WC run on LaGaAl2O6 [P-1, triclinic] (remark: doubtful: it includes the strain energy of another functional's geometry) finished: mixing enthalpy with respect to P21/m LaAlO3 and P21/m GaAlO3 = 19.77 meV atom⁻¹
DFT-r2SCAN run on La3GaAl4O12 [Cm] (remark: doubtful: the cell and its end members may not have kept one structure) finished: mixing enthalpy with respect to P21/m LaAlO3 and P21/m GaAlO3 = 42.32 meV atom⁻¹
DFT-HSE06 run on LaGa3Al4O12 [Cm, monoclinic] (remark: doubtful: the cell and its end members may not have kept one structure) finished: mixing enthalpy with respect to P21/m LaAlO3 and P21/m GaAlO3 = 87.50 meV atom⁻¹